Compound & Space group & Case & Method & Mean nearest-neighbor separation [Å] & Separation of the film's two opposite outermost atomic planes [Å] & Minimum distance between any two atoms [Å] \\
\hline
orthorhombic PtTiSi2 & Pmc2_1, #26 & (010) surface, d_slab = 19.9 Å & GGA-PBE & 2.502 & 18.52 & 2.404 \\